r2SCAN predicts that Ta3B8 [Fmmm] has a logarithmic average phonon frequency ω_log in r2SCAN of 37.2 meV and a λ⟨ω²⟩ (r2SCAN) of 935 meV².
r2SCAN predicts that Nb6IrAl [Pm-3] has a logarithmic average phonon frequency ω_log in r2SCAN of 18.5 meV, a defect-free London length λ_L with the r2SCAN functional of 80 nm, a clean-limit coherence length (r2SCAN) of 56 nm, a relative width of the superconducting gap distribution on the Fermi surface (r2SCAN functional) of 59 %, a λ⟨ω²⟩ (r2SCAN) of 269 meV² and a clean-limit depairing current density of 28 MA/cm².
r2SCAN gives Y2PaRh2 [C2/c] a logarithmic average phonon frequency ω_log in r2SCAN of 7.3 meV, a defect-free London length λ_L with the r2SCAN functional of 115 nm, a clean-limit coherence length (r2SCAN) of 47 nm, a relative width of the superconducting gap distribution on the Fermi surface (r2SCAN functional) of 63 % and a λ⟨ω²⟩ (r2SCAN) of 83 meV².
r2SCAN gives MoZn2 [P6_3/mmc] a logarithmic average phonon frequency ω_log in r2SCAN of 16.2 meV, a defect-free London length λ_L with the r2SCAN functional of 68 nm, a clean-limit coherence length (r2SCAN) of 187 nm, a relative width of the superconducting gap distribution on the Fermi surface (r2SCAN functional) of 37 % and a λ⟨ω²⟩ (r2SCAN) of 177 meV².
r2SCAN predicts that ZnGaAl [P3m1] has a logarithmic average phonon frequency ω_log in r2SCAN of 11.5 meV, a defect-free London length λ_L with the r2SCAN functional of 23 nm, a clean-limit coherence length (r2SCAN) of 297 nm, a relative width of the superconducting gap distribution on the Fermi surface (r2SCAN functional) of 23 % and a λ⟨ω²⟩ (r2SCAN) of 216 meV².
r2SCAN gives NiZnSi [P4/nmm] a logarithmic average phonon frequency ω_log in r2SCAN of 15.8 meV, a defect-free London length λ_L with the r2SCAN functional of 32 nm, a clean-limit coherence length (r2SCAN) of 729 nm, a relative width of the superconducting gap distribution on the Fermi surface (r2SCAN functional) of 39 %, a λ⟨ω²⟩ (r2SCAN) of 231 meV² and a clean-limit depairing current density of 13 MA/cm².
r2SCAN predicts that LaMg12 [I4/mmm] has a logarithmic average phonon frequency ω_log in r2SCAN of 17.1 meV and a λ⟨ω²⟩ of 87 meV².
r2SCAN predicts that Ti4VMo3C8 [R-3m] has a logarithmic average phonon frequency ω_log in r2SCAN of 27.9 meV, a defect-free London length λ_L with the r2SCAN functional of 56 nm, a clean-limit coherence length (r2SCAN) of 33 nm, a relative width of the superconducting gap distribution on the Fermi surface (r2SCAN functional) of 44 %, a λ⟨ω²⟩ (r2SCAN) of 1298 meV² and a clean-limit depairing current density of 98 MA/cm².
r2SCAN gives SrCu2Be [R-3m] a logarithmic average phonon frequency ω_log in r2SCAN of 17.2 meV, a defect-free London length λ_L with the r2SCAN functional of 39 nm, a clean-limit coherence length (r2SCAN) of 1270 nm and a λ⟨ω²⟩ (r2SCAN) of 301 meV².
r2SCAN gives cubic ZrN a logarithmic average phonon frequency ω_log in r2SCAN of 29.4 meV, a defect-free London length λ_L with the r2SCAN functional of 30 nm, a clean-limit coherence length (r2SCAN) of 56 nm, a relative width of the superconducting gap distribution on the Fermi surface (r2SCAN functional) of 46 %, a λ⟨ω²⟩ (r2SCAN) of 1221 meV² and a clean-limit depairing current density of 200 MA/cm².
r2SCAN gives ZrHgCd2 [P4/mmm] a logarithmic average phonon frequency ω_log in r2SCAN of 9.9 meV, a defect-free London length λ_L with the r2SCAN functional of 52 nm, a clean-limit coherence length (r2SCAN) of 1140 nm, a λ⟨ω²⟩ (r2SCAN) of 65 meV² and a clean-limit depairing current density of 3 MA/cm².
r2SCAN predicts that ScW2N4 [Pnnm] has a logarithmic average phonon frequency ω_log in r2SCAN of 33.0 meV, a defect-free London length λ_L with the r2SCAN functional of 86 nm, a clean-limit coherence length (r2SCAN) of 26 nm, a relative width of the superconducting gap distribution on the Fermi surface (r2SCAN functional) of 54 % and a λ⟨ω²⟩ (r2SCAN) of 1501 meV².
r2SCAN predicts that SrAlSn [P3m1] has a logarithmic average phonon frequency ω_log in r2SCAN of 7.8 meV, a defect-free London length λ_L with the r2SCAN functional of 105 nm, a clean-limit coherence length (r2SCAN) of 280 nm, a relative width of the superconducting gap distribution on the Fermi surface (r2SCAN functional) of 103 % and a λ⟨ω²⟩ (r2SCAN) of 91 meV².
r2SCAN predicts that Pr4TmPb3Ge [Cmc2_1] has a logarithmic average phonon frequency ω_log in r2SCAN of 8.3 meV, a defect-free London length λ_L with the r2SCAN functional of 111 nm, a clean-limit coherence length (r2SCAN) of 2143 nm and a λ⟨ω²⟩ of 45 meV².
r2SCAN gives NbV2Si [P4_2/mmc] a logarithmic average phonon frequency ω_log in r2SCAN of 20.6 meV, a defect-free London length λ_L with the r2SCAN functional of 85 nm, a clean-limit coherence length (r2SCAN) of 8 nm, a relative width of the superconducting gap distribution on the Fermi surface (r2SCAN functional) of 34 % and a λ⟨ω²⟩ (r2SCAN) of 585 meV².
r2SCAN predicts that Zr2Nb4In [I4/mmm] has a logarithmic average phonon frequency ω_log in r2SCAN of 12.3 meV, a defect-free London length λ_L with the r2SCAN functional of 61 nm, a clean-limit coherence length of 17 nm, a relative width of the superconducting gap distribution on the Fermi surface (r2SCAN functional) of 41 % and a λ⟨ω²⟩ (r2SCAN) of 286 meV².